Simulation summary

| compound | method | remark | formation energy when neutral (from F2 gas and solid Se) [eV] |
|---|---|---|---|
| F_Se in freestanding 1L WSe2 (2H phase, biaxial strain ε = +2%) | rev-vdW-DF2 | not checked against measurements | -0.28 |